{"compound": "Ag3PSe4", "space_group": "#31", "method": "the Wannier-Mott model (on r2SCAN's masses and permittivity)", "remark": "by the Wannier-Mott model", "calculated binding energy of the exciton associated with the optical gap [eV]": 0.03}
{"compound": "half-Heusler AsLiMg", "method": "HSE06 hybrid DFT", "calculated bandgap [eV]": 2.12}
{"compound": "Co15Mn2Pr2", "space_group": "#166", "method": "r2SCAN meta-GGA", "density [g/cc]": 8.37, "energy above the lowest-energy combination of other phases [meV atom⁻¹]": 23, "DOS(E_F) [per eV per atom]": 0.59}
{"compound": "Al4Ga2O9", "space_group": "#165", "method": "r2SCAN meta-GGA", "density [g/cc]": 4.88, "energy above the lowest-energy combination of other phases [meV atom⁻¹]": 14, "cohesion energy [eV per atom]": 5.93}
{"compound": "Co8InZr3", "space_group": "#156", "method": "the RPA on the volume (on r2SCAN's orbitals)", "equilibrium volume V_0 within the random phase approximation (RPA) [Å³/atom]": 13.93}
{"compound": "Tm4Ni2C5", "space_group": "Pmm2", "method": "r2SCAN meta-GGA", "remark": "4f moments left out", "magnetic moment [μ_B/atom]": 0.00}
{"compound": "Co2Ga5Nd", "space_group": "#71", "system": "(010)-oriented surface, spin-restricted", "method": "r2SCAN meta-GGA", "E_surf [J/m2]": 1.32}
{"compound": "SiSe", "space_group": "Cmc21", "method": "AFQMC on cohesion (with the RPA's size correction)", "cohesive energy from auxiliary-field quantum Monte Carlo [eV per atom]": 4.05, "ratio of the correlation contribution to the total cohesive energy [%]": 43}
{"compound": "CPtV2", "space_group": "#194", "method": "r2SCAN+DMFT at 600 K with a fixed double counting", "DMFT magnetic-ion character of the band-edge states (lesser of the two edge values, 0 if there is no gap or a broad band defines it) [%]": 0.00}
{"compound": "InVO4", "space_group": "Cmcm", "method": "GW (G0W0@r2SCAN)", "calculated bandgap [eV]": 5.37}
{"compound": "O9YZr4", "space_group": "#1", "system": "(10-1)-oriented surface", "method": "r2SCAN meta-GGA", "E_surf [J/m2]": 0.95}
{"compound": "MnNi3Ge2", "space_group": "P21/m", "system": "double counting: fixed, bands: r2scan, kelvin: 600", "method": "r2SCAN+DMFT at 600 K with a fixed double counting, paramagnetic", "charge gap of the paramagnetic DMFT solution [eV]": 0.0, "long-time local moment from DMFT [μ_B]": 3.07, "largest instantaneous local magnetic moment along one axis from DMFT [μ_B]": 3.34}